1. Mo3Be in Pm-3n: DFT (PBE) B_0 228 GPa
2. NdRuSi in #129: r2SCAN meta-GGA E_form -0.83 eV per atom
3. Sc2ZrH6 in #139: r2SCAN meta-GGA reaction energy for H2 evolution 2.03 eV per molecule, weight fraction released as H2 in the first step 1.08 %
4. Rb2PdC2 in #164: r2SCAN meta-GGA B_0 34 GPa
5. pyrochlore Lu2V2O7 in #227: HSE06 hybrid DFT theoretical electronic band gap 2.07 eV
6. Ni3IrH in Pm-3m: r2SCAN meta-GGA G-modulus 94 GPa, Young modulus 250 GPa
7. BaMnCoAs2 in #123: r2SCAN meta-GGA largest local moment 3.89 μ_B, net magnetization 0.08 T, magnitude of the spin polarization at the Fermi level 19 %, lowest energy among non-FM spin configurations, referenced to FM -232 meV per magnetic atom
8. NaReF6 in Fm-3m: r2SCAN meta-GGA theoretical E_g (direct) 0.44 eV